Ge1 Si1 (R-3m), uniaxial strain ∥ [0001]: +0.5% by GFN1-xTB (tight binding) → energy relative to the unstrained cell 0.229 meV/atom, uniaxial stress, positive in tension 0.589 GPa
Ca1 Cu1 P1 (P63/mmc), (0001) biaxial strain, ε = +0.5% by SevenNet-0 (machine-learned potential) → energy relative to the unstrained cell 0.524 meV/atom, mean in-plane stress, positive in tension 0.896 GPa
fergusonite YNbO4 (C2/c), uniaxial strain ∥ [100]: -1.6% by MACE-MPA-0+D3(BJ) (machine-learned potential) → energy relative to the unstrained cell 1.646 meV/atom, uniaxial stress, positive in tension -2.692 GPa
SrAl6ZrO12 (C2), -3% biaxial strain in the (100) plane by SevenNet-l3i5+D3(BJ) (machine-learned potential) → energy relative to the unstrained cell 14.14 meV/atom, mean in-plane stress, positive in tension -6.398 GPa